* HCHO* → CH2* + O* on Rh(111) at a MeCp precoverage of 1.9 nm⁻², 1.57 nm² cell: harmonic transition-state theory on rev-vdW-DF2 (remark: this method missed its lab check on clean surfaces' barriers) log10 of the forward rate constant in s⁻¹ at 200 °C 2.6, log10 of the forward rate constant in s⁻¹ at 300 °C 4.5, log10 of the forward rate constant in s⁻¹ at 400 °C 5.8, log10(k_rev/s⁻¹) at 300 °C, per site at unit coverages 1.0
* cleavage of AlHBr2* into AlBr2* + H* on a D0₂₃ ZrAl3(110) slab terminated by Al: harmonic transition-state theory on r2SCAN+rVV10//rev-vdW-DF2 (remark: the same calculation in rev-vdW-DF2 missed its lab check on barriers) log10 of the forward rate constant in s⁻¹ at 200 °C 9.7, log10 of the forward rate constant in s⁻¹ at 300 °C 10.4, log10 of the forward rate constant in s⁻¹ at 400 °C 10.9, log10(k_rev/s⁻¹) at 300 °C, per site at unit coverages 11.6, base-10 logarithm of the reactive sticking coefficient at 300 °C 0.0
* splitting of adsorbed SiClN(C(CH3)(NCH3))(CH3) into surface-bound SiCl and N,N'-dimethylacetamidinate fragments on the CoSi2(110) face terminated by both cobalt and silicon, Me-amd: N,N'-dimethylacetamidinate: harmonic transition-state theory on r2SCAN+rVV10//rev-vdW-DF2 (remark: the same calculation in rev-vdW-DF2 missed its lab check on barriers) log10 of the forward rate constant in s⁻¹ at 200 °C 9.5, log10 of the forward rate constant in s⁻¹ at 300 °C 10.2, log10 of the forward rate constant in s⁻¹ at 400 °C 10.6, log10(k_rev/s⁻¹) at 300 °C, per site at unit coverages 2.9
* CH3CH(CH3)CH3(ads) → CH3C(CH3)CH3(ads) + H(ads) on Al-terminated NiAl(100): harmonic transition-state theory on r2SCAN+rVV10//rev-vdW-DF2 (remark: the same calculation in rev-vdW-DF2 missed its lab check on barriers) log10 of the forward rate constant in s⁻¹ at 200 °C -0.2, log10 of the forward rate constant in s⁻¹ at 300 °C 1.9, log10 of the forward rate constant in s⁻¹ at 400 °C 3.5, log10(k_rev/s⁻¹) at 300 °C, per site at unit coverages -2.0, base-10 logarithm of the reactive sticking coefficient at 300 °C -10.0
* NiI* dissociation to Ni* and I* on the Al-terminated Ni2Al3(10-11) surface: harmonic transition-state theory on rev-vdW-DF2 (remark: this method missed its lab check on barriers) log10 of the forward rate constant in s⁻¹ at 200 °C 8.0, log10 of the forward rate constant in s⁻¹ at 300 °C 8.7, log10 of the forward rate constant in s⁻¹ at 400 °C 9.3, log10(k_rev/s⁻¹) at 300 °C, per site at unit coverages 10.9
* the reaction NH3* + O* → NH2* + OH* on Ir(111) precovered with 9.7 O per nm², 1.03 nm² cell: harmonic transition-state theory on optB88-vdW//rev-vdW-DF2 (remark: the same calculation in rev-vdW-DF2 missed its lab check on clean surfaces' barriers; the layer rearranges into a higher form than its reference, and a lower one may exist; the search may have missed a lower arrangement of the layer) common logarithm of the rate constant of the forward reaction in s⁻¹ per site, at 200 °C and unit coverages 7.1, common logarithm of the rate constant of the forward reaction in s⁻¹ per site, at 300 °C and unit coverages 8.2, common logarithm of the rate constant of the forward reaction in s⁻¹ per site, at 400 °C and unit coverages 8.9, log10(k_rev/s⁻¹) at 300 °C, per site at unit coverages 12.9
* *HCHO → *HCO + *H on CH2CHCH2*-precovered Mo(110), 2.7 CH2CHCH2* nm⁻², 1.12 nm² cell: harmonic transition-state theory on optB88-vdW//rev-vdW-DF2 (remark: the same calculation in rev-vdW-DF2 missed its lab check on clean surfaces' barriers) log10 of the forward rate constant in s⁻¹ at 200 °C 8.8, log10 of the forward rate constant in s⁻¹ at 300 °C 9.6, log10 of the forward rate constant in s⁻¹ at 400 °C 10.1, log10(k_rev/s⁻¹) at 300 °C, per site at unit coverages 3.4
* reaction MeCpH* → (MeCp)* + H* on Si-terminated HfSi(210) (axes b < c < a), MeCpH: 1-methylcyclopentadiene: harmonic transition-state theory on rev-vdW-DF2 (remark: this method missed its lab check on barriers; the saddle is mainly another motion than the bond's breaking) log10 of the forward rate constant in s⁻¹ at 200 °C 7.4, log10 of the forward rate constant in s⁻¹ at 300 °C 8.5, log10 of the forward rate constant in s⁻¹ at 400 °C 9.2, log10(k_rev/s⁻¹) at 300 °C, per site at unit coverages 2.0, base-10 logarithm of the reactive sticking coefficient at 300 °C -0.1
* reaction Al(C2H5)(Cp)* → Al(Cp)* + C2H5* on Al/Co-terminated CoAl(110): harmonic transition-state theory on rev-vdW-DF2 (remark: this method missed its lab check on barriers; an adsorbate's ring lies on the surface, and has nearly left its metal) log10 of the forward rate constant in s⁻¹ at 200 °C 1.1, log10 of the forward rate constant in s⁻¹ at 300 °C 2.9, log10 of the forward rate constant in s⁻¹ at 400 °C 4.2
* reaction Mo(N(CH3)2)3* → Mo(N(CH3)2)2* + N(CH3)2* on Mo/Si-terminated tetragonal MoSi2(110): harmonic transition-state theory on rev-vdW-DF2 (remark: this method missed its lab check on barriers) log10 of the forward rate constant in s⁻¹ at 200 °C 3.1, log10 of the forward rate constant in s⁻¹ at 300 °C 4.7, log10 of the forward rate constant in s⁻¹ at 400 °C 5.8, log10(k_rev/s⁻¹) at 300 °C, per site at unit coverages 4.0
* reaction Si3H8* → SiH3SiH2* + SiH3* on Si-terminated MnP-type RhSi(011) (axes b < a < c) precovered with 4.4 PF3 per nm², 1.58 nm² cell: harmonic transition-state theory on r2SCAN+rVV10//rev-vdW-DF2 (remark: the same calculation in rev-vdW-DF2 missed its lab check on clean surfaces' barriers; it may split as it lands; only an estimate, as no saddle converged) log10 of the forward rate constant in s⁻¹ at 200 °C 4.7, log10 of the forward rate constant in s⁻¹ at 300 °C 5.9, log10 of the forward rate constant in s⁻¹ at 400 °C 6.7
* the reaction AlCl3* → AlCl2* + Cl* on Al-terminated Al3Ti(110) precovered with 3.6 N(CH3)2 per nm², 1.4 nm² cell: harmonic transition-state theory on optB88-vdW//rev-vdW-DF2 (remark: the same calculation in rev-vdW-DF2 missed its lab check on clean surfaces' barriers; the barrier may be too high, as the path starts above the reactants' lowest state; may be too fast, as any rise to the separated fragments isn't counted) log10 of the forward rate constant in s⁻¹ at 200 °C -0.3, log10 of the forward rate constant in s⁻¹ at 300 °C 2.0, log10 of the forward rate constant in s⁻¹ at 400 °C 3.7, log10 of the reactive sticking coefficient at 300 °C, neglecting site blocking by the layer -0.4
* reaction Ru(cymene)(tmm)* + O* → Ru(CH2C(CH)CH2)(cymene)* + OH* on Ru(0001) precovered with 5.0 O per nm², 1.59 nm² cell, cymene: p-cymene, tmm: trimethylenemethane: harmonic transition-state theory on rev-vdW-DF2 (remark: this method missed its lab check on clean surfaces' barriers; may be too fast, as any rise to the separated fragments isn't counted) common logarithm of the rate constant of the forward reaction in s⁻¹ per site, at 200 °C and unit coverages 5.6, common logarithm of the rate constant of the forward reaction in s⁻¹ per site, at 300 °C and unit coverages 7.1, common logarithm of the rate constant of the forward reaction in s⁻¹ per site, at 400 °C and unit coverages 8.1
* Si3H8* → SiH3SiH2SiH2* + H* over Si-terminated TaSi2(10-12) in the presence of 3.9 N(CH3)2 per nm², 1.53 nm² cell: harmonic transition-state theory on r2SCAN+rVV10//rev-vdW-DF2 (remark: the same calculation in rev-vdW-DF2 missed its lab check on clean surfaces' barriers; an adsorbed state may be short-lived; it may split as it lands; the surface itself rearranges; the layer rearranges into a higher form than its reference, and a lower one may exist) log10 of the forward rate constant in s⁻¹ at 200 °C 7.9, log10 of the forward rate constant in s⁻¹ at 300 °C 8.2, log10 of the forward rate constant in s⁻¹ at 400 °C 8.4
* the reaction SiHCl3* → SiHCl2* + Cl* on Si-terminated C54-TiSi2(111) precovered with 3.9 (Cp) per nm², 1.82 nm² cell: harmonic transition-state theory on r2SCAN+rVV10//rev-vdW-DF2 (remark: the same calculation in rev-vdW-DF2 missed its lab check on clean surfaces' barriers; the layer has a lower arrangement that the search missed) log10 of the forward rate constant in s⁻¹ at 200 °C -8.7, log10 of the forward rate constant in s⁻¹ at 300 °C -5.1, log10 of the forward rate constant in s⁻¹ at 400 °C -2.6, log10 of the reactive sticking coefficient at 300 °C, neglecting site blocking by the layer -17.9
* chlorine transfer to the surface (SiHCl3* → SiHCl2* + Cl*) on tetragonal WSi2(112) with Si termination and an initial Cl adatom density of 8.0 nm⁻², 1.24 nm² cell: harmonic transition-state theory on optB88-vdW//rev-vdW-DF2 (remark: the same calculation in rev-vdW-DF2 missed its lab check on clean surfaces' barriers; the surface itself rearranges; the layer rearranges into a lower form than its reference; the layer has a lower arrangement that the search missed; counts from the reactant's rearranged layer; the top may be too high, as its layer is in a higher form than the reactant's; may include a further rebuilding of the surface) log10 of the forward rate constant in s⁻¹ at 200 °C -28.2, log10 of the forward rate constant in s⁻¹ at 300 °C -21.2, log10 of the forward rate constant in s⁻¹ at 400 °C -16.3
* N loss from adsorbed MoN(CO)2 to give Mo(CO)2* and N* on β-Mo2N(001) with Mo/N termination: harmonic transition-state theory on r2SCAN+rVV10//rev-vdW-DF2 (remark: the same calculation in rev-vdW-DF2 missed its lab check on barriers) log10 of the forward rate constant in s⁻¹ at 200 °C 4.8, log10 of the forward rate constant in s⁻¹ at 300 °C 6.3, log10 of the forward rate constant in s⁻¹ at 400 °C 7.4
* the reaction Ru(C6H6)(chd)* → Ru(cyclo[CCHCHCHCHCH])(chd)* + H* on Al/Ru-terminated RuAl(110), chd: 1,3-cyclohexadiene: harmonic transition-state theory on optB88-vdW//rev-vdW-DF2 (remark: the same calculation in rev-vdW-DF2 missed its lab check on barriers) log10 of the forward rate constant in s⁻¹ at 200 °C 11.3, log10 of the forward rate constant in s⁻¹ at 300 °C 11.5, log10 of the forward rate constant in s⁻¹ at 400 °C 11.6, base-10 logarithm of the reactive sticking coefficient at 300 °C 0.0
* the reaction Hf(HI)NI2* → HfNI2* + HI* on Hf/N-terminated HfN(100): harmonic transition-state theory on optB88-vdW//rev-vdW-DF2 (remark: the same calculation in rev-vdW-DF2 missed its lab check on barriers; freeing the products takes more than this barrier; a reactant or product has no intact minimum) log10 of the forward rate constant in s⁻¹ at 200 °C 10.9, log10 of the forward rate constant in s⁻¹ at 300 °C 11.2, log10 of the forward rate constant in s⁻¹ at 400 °C 11.4
* the reaction Co(CH2CHCH2)(CO)3* + H* → Co(CO)3* + CH3CHCH2* on Co(0001): harmonic transition-state theory on rev-vdW-DF2 (remark: this method missed its lab check on barriers; a ligand is bound by another atom than usual) common logarithm of the rate constant of the forward reaction in s⁻¹ per site, at 200 °C and unit coverages 1.8, common logarithm of the rate constant of the forward reaction in s⁻¹ per site, at 300 °C and unit coverages 3.8, common logarithm of the rate constant of the forward reaction in s⁻¹ per site, at 400 °C and unit coverages 5.3, log10(k_rev/s⁻¹) at 300 °C, per site at unit coverages 1.9
* reaction Al(N(CH3)2)(Cp)* → Al(N(CH3)2)* + (Cp)* on Al/Cu-terminated η2-CuAl(001) (axes b < c < a): harmonic transition-state theory on RPBE//rev-vdW-DF2 log10 of the forward rate constant in s⁻¹ at 200 °C 6.2, log10 of the forward rate constant in s⁻¹ at 300 °C 7.2, log10 of the forward rate constant in s⁻¹ at 400 °C 7.9, log10(k_rev/s⁻¹) at 300 °C, per site at unit coverages 7.0
* reaction CH* → C* + H* on Co/Si-terminated CoSi(100) precovered with 15.4 Si per nm², 1.17 nm² cell: harmonic transition-state theory on rev-vdW-DF2 (remark: this method missed its lab check on clean surfaces' barriers) log10 of the forward rate constant in s⁻¹ at 200 °C -7.5, log10 of the forward rate constant in s⁻¹ at 300 °C -3.8, log10 of the forward rate constant in s⁻¹ at 400 °C -1.2
* SiH3SiH2(ads) → SiH3(ads) + SiH2(ads) on Mo5Si3(110) with Si termination: harmonic transition-state theory on RPBE//rev-vdW-DF2 log10 of the forward rate constant in s⁻¹ at 200 °C 7.6, log10 of the forward rate constant in s⁻¹ at 300 °C 8.5, log10 of the forward rate constant in s⁻¹ at 400 °C 9.1
* the reaction cyclo[C(CH3)(SiH3)CHCHCHCH]* → cyclo[C(CH3)(SiH2)CHCHCHCH]* + H* on Si-terminated ZrSi2(021) (axes c < a < b): harmonic transition-state theory on rev-vdW-DF2 (remark: this method missed its lab check on barriers) log10 of the forward rate constant in s⁻¹ at 200 °C 11.4, log10 of the forward rate constant in s⁻¹ at 300 °C 11.8, log10 of the forward rate constant in s⁻¹ at 400 °C 12.0, log10(k_rev/s⁻¹) at 300 °C, per site at unit coverages 3.6, base-10 logarithm of the reactive sticking coefficient at 300 °C 0.0
* CCHCH2O(a) → CH2CHC(a) + O(a) on the Pt(111) facet: harmonic transition-state theory on r2SCAN+rVV10//rev-vdW-DF2 (remark: the same calculation in rev-vdW-DF2 missed its lab check on barriers) log10 of the forward rate constant in s⁻¹ at 200 °C 0.3, log10 of the forward rate constant in s⁻¹ at 300 °C 2.6, log10 of the forward rate constant in s⁻¹ at 400 °C 4.3, log10(k_rev/s⁻¹) at 300 °C, per site at unit coverages 0.1
* the reaction CH3C(CH)(CH3)NH2* → CH3C(C)(CH3)NH2* + H* on W(110): harmonic transition-state theory on RPBE//rev-vdW-DF2 log10 of the forward rate constant in s⁻¹ at 200 °C 11.2, log10 of the forward rate constant in s⁻¹ at 300 °C 11.6, log10 of the forward rate constant in s⁻¹ at 400 °C 11.9, log10(k_rev/s⁻¹) at 300 °C, per site at unit coverages 4.2
* dissociation of adsorbed Ti(C6H6) into adsorbed Ti and adsorbed C6H6 on the mixed N/Ti-terminated TiN(100) surface: harmonic transition-state theory on RPBE//rev-vdW-DF2 log10 of the forward rate constant in s⁻¹ at 200 °C -8.4, log10 of the forward rate constant in s⁻¹ at 300 °C -4.6, log10 of the forward rate constant in s⁻¹ at 400 °C -1.9, log10(k_rev/s⁻¹) at 300 °C, per site at unit coverages 11.9
* reaction Ni(Me-amd)* + H* → Ni* + HMe-amd* on Ni/Si-terminated NiSi(010) (axes b < a < c), HMe-amd: N,N'-dimethylacetamidine, Me-amd: N,N'-dimethylacetamidinate: harmonic transition-state theory on r2SCAN+rVV10//rev-vdW-DF2 (remark: the same calculation in rev-vdW-DF2 missed its lab check on barriers; the saddle is only one stage's, and another may be higher; DFT didn't follow the whole path) common logarithm of the rate constant of the forward reaction in s⁻¹ per site, at 200 °C and unit coverages -1.2, common logarithm of the rate constant of the forward reaction in s⁻¹ per site, at 300 °C and unit coverages 1.4, common logarithm of the rate constant of the forward reaction in s⁻¹ per site, at 400 °C and unit coverages 3.2, log10(k_rev/s⁻¹) at 300 °C, per site at unit coverages 5.7
* reaction TaF* → Ta* + F* on Al-terminated Al3Ta(110) precovered with 8.6 F per nm², 1.4 nm² cell: harmonic transition-state theory on optB88-vdW//rev-vdW-DF2 (remark: the same calculation in rev-vdW-DF2 missed its lab check on clean surfaces' barriers; the surface itself rearranges; the layer rearranges into a higher form than its reference, and a lower one may exist; the barrier may be too high, as the path starts above the reactants' lowest state; the saddle has no imaginary mode on a rigid slab; may be too fast, as any rise to the separated fragments isn't counted) log10 of the forward rate constant in s⁻¹ at 200 °C -9.8, log10 of the forward rate constant in s⁻¹ at 300 °C -5.9, log10 of the forward rate constant in s⁻¹ at 400 °C -3.1
* the reaction CH2N* → HCN* + H* on Ru/Si-terminated CsCl-type RuSi(110) precovered with 14.4 Si per nm², 0.97 nm² cell: harmonic transition-state theory on r2SCAN+rVV10//rev-vdW-DF2 (remark: the same calculation in rev-vdW-DF2 missed its lab check on clean surfaces' barriers) log10 of the forward rate constant in s⁻¹ at 200 °C -7.9, log10 of the forward rate constant in s⁻¹ at 300 °C -4.2, log10 of the forward rate constant in s⁻¹ at 400 °C -1.5
* transfer of one iodine atom from AlI3* to the surface, leaving AlI2*, on Al/Sc-terminated Al3Sc(111) at an initial coverage of 16.4 Al* per nm², 1.16 nm² cell: harmonic transition-state theory on RPBE//rev-vdW-DF2 (remark: the surface itself rearranges; the layer rearranges into a lower form than its reference; an adsorbed state may be short-lived; counts from the reactant's rearranged layer; may be too fast, as any rise to the separated fragments isn't counted) log10 of the forward rate constant in s⁻¹ at 200 °C 11.6, log10 of the forward rate constant in s⁻¹ at 300 °C 11.8, log10 of the forward rate constant in s⁻¹ at 400 °C 11.9
* the reaction CH3CH2CH2CH3* → CH3CH2CH2CH2* + H* on Si-terminated TiSi(210) (axes b < c < a): harmonic transition-state theory on r2SCAN+rVV10//rev-vdW-DF2 (remark: the same calculation in rev-vdW-DF2 missed its lab check on barriers) log10 of the forward rate constant in s⁻¹ at 200 °C 1.5, log10 of the forward rate constant in s⁻¹ at 300 °C 3.4, log10 of the forward rate constant in s⁻¹ at 400 °C 4.7, log10(k_rev/s⁻¹) at 300 °C, per site at unit coverages 7.2, base-10 logarithm of the reactive sticking coefficient at 300 °C -8.3